Simulation summary

crystal  symmetry  system  functional  remark  result
monoclinic C6H7NO3  P21/m, no. 11  under 3 GPa  r2SCAN+rVV10  doubtful  directionally averaged hole effective mass (harmonic mean) 1.967 m0
perovskite cesium cadmium fluoride  -  -  HSE06  -  computed direct gap Eg,dir 6.513 eV; median photon energy of the optical transitions 15.02 eV